DFT results

Ag2ReI6 (P-62m) by r2SCAN+rVV10 -> formation energy -0.10 eV per atom
Rb4SrAs2 (Pnma) by r2SCAN+rVV10 -> formation energy -0.63 eV per atom